DFT results

According to r²SCAN+rVV10, a hydrogen interstitial in In2SbP in I-42d (remark: may include the filling of a band) has a binding energy of a single interstitial H atom of -1.42 eV.